First-principles data

* cubic AsCsKNa (F-43m, No. 216): r²SCAN magnetic moment per atom 0.00 μB/atom